Computed values

With DFT (r2SCAN), we obtain for Ba2 Ca1 S6 Ta1 [C2/m, No. 12] a DOS within ~0.2 eV of E_F of 0.829 states/eV per atom.
With r2SCAN+rVV10, we obtain for As3 H4 Mn1 N1 S6 [R3, No. 146] (under biaxial strain of +0.75% in the (0001) plane) a m_e* of 0.85 m_0.
Calculations on Al2 Nb1 Rh1 Ru2 [P4mm, No. 99] with DFT (LDA) (remark: doubtful: it includes the strain energy of another functional's geometry) yield a formation energy of -0.63 eV/atom.
With DFT (LDA), we obtain for Cr1 Fe2 Si3 [Cmmm, No. 65] (remark: doubtful: it relaxed to a cell whose proportions differ from the given one's by over 8%) a total magnetic moment per atom of 0.00 μB per atom.
Calculations on Ni7 W1 [Fm-3m, No. 225] with DFT (r2SCAN) yield a DOS within ~0.2 eV of E_F of 0.898 states/eV per atom, a spin polarisation near the Fermi level of -42.19 % and a largest atomic spin magnetic moment of 0.871 Bohr magnetons.
With DFT (r2SCAN), we obtain for Sc8Fe3RuPd4 [I4/mmm] (at 3 GPa) an atomic volume of 16.2 Å³/atom.
With DFT (r2SCAN), we obtain for Ga1 La1 Zn1 [Imm2, No. 44] an atomic volume of 22.5 Å³/atom.
Calculations on Mn4NbGa3 [I4/mmm] with DFT (r2SCAN) yield an atomic volume of 14.6 Å³/atom.
With HSE12, we obtain for Mn1 O8 Sn2 Ta1 [Immm, No. 71] a calculated band gap of 2.91 eV.
Calculations on S8 Ta1 W3 [P-6m2, No. 187] with GFN1-xTB (tight binding) yield an elastic tensor component C33 of 85.65 GPa, an elastic tensor component C44 of 7.86 GPa and a Poisson's ratio from the Hill-averaged bulk and shear moduli of 0.290.
Calculations on Cd1 In2 S4 [R3m, No. 160] (at the lattice parameters of ZnIn2S4) with CAM-B3LYP yield a calculated minimum direct band gap of 3.396 eV. In the lab, unstrained Cd1 In2 S4 (Fd-3m) shows a smallest direct gap of 2.47 eV (300 K, photovoltaic effect).
With PET-MAD-S 1.6 (machine-learned potential), we obtain for Cd1 Pt8 [I4/mmm, No. 139] an elastic tensor component C44 of 61.49 GPa, a Poisson's ratio from the Hill-averaged bulk and shear moduli of 0.383, an aggregate compressional wave velocity V_P of 3.708 km s⁻¹, a transverse elastic wave velocity in the polycrystal of 1.612 km s⁻¹ and an elastic Debye temperature θ_D of 216.6 K.
Calculations on Mo1 Pt1 Ti1 [Cmmm, No. 65] with OFR2 (remark: doubtful: it includes the strain energy of another functional's geometry) yield a formation energy of -0.44 eV/atom.
Calculations on Ge3 Hg4 Si1 [Pmm2, No. 25] with OFR2 yield a DOS within ~0.2 eV of E_F of 0.502 states/eV per atom.
With DFT (r2SCAN), we obtain for MnNiGa4 [P4/mmm] (on the lattice of MnNiSi4) an average nearest-neighbor distance of 2.311 angstrom and a mean bond length between the Ga site and its 5 nearest neighbours of 2.371 angstrom.
With rVV10, we obtain for Fe3 Ge1 Te2 [P6_3/mmc, No. 194] a DOS within ~0.4 eV of E_F of 0.824 states/eV per atom, a spin polarisation near the Fermi level of -20.56 %, a G_H of 22.95 GPa, a Hill Young's modulus E_H of 60.04 GPa, an elastic tensor component C11 of 139.3 GPa and an elastic tensor component C12 of 79.02 GPa.